wurtzite ZnS with Cd on 25% of the cation sites (stress-free, one quasi-random Zn36Cd12S48 cell) was studied in r2SCAN+rVV10 (remark: not checked against measurements), where its static dielectric constant perpendicular to c at fixed strain equals 8.40, its ε∥(0) for E ∥ c at fixed strain equals 8.91, its ε∞ perpendicular to c equals 5.43 and its ε∞ parallel to c equals 5.54. Within r2SCAN+rVV10, wurtzite-structure GaN containing 25 at.% beryllium and 25 at.% hafnium relative to total cations (stress-free, one quasi-random Ga24Be12Hf12N48 cell) (remark: not checked against measurements) is found to have a static dielectric constant perpendicular to c at fixed strain of 11.91 and an ε∥(0) for E ∥ c at fixed strain of 18.32. wurtzite-structure AlN containing 16.7 at.% magnesium and 16.7 at.% zirconium relative to total cations ((0001) film at -2% biaxial strain, one quasi-random Al32Mg8Zr8N48 cell) was studied in GGA-PBEsol (remark: not checked against measurements), where its static dielectric constant perpendicular to c at fixed strain equals 9.95 and its ε∥(0) for E ∥ c at fixed strain equals 12.69. Within r2SCAN meta-GGA, wurtzite Al0.75Sc0.25N with Mg on 2.08% of the cation sites and Hf on 2.08% of the cation sites (stress-free, one quasi-random Al34Sc12HfMgN48 cell) is found to have a static dielectric constant perpendicular to c at fixed strain of 9.21 and an ε∥(0) for E ∥ c at fixed strain of 12.24.